Simulation summary

| Formula | Functional | Volume [Å³/atom] |
|---|---|---|
| stannite Cu2HgSiTe4 | GGA-PBEsol | 27 |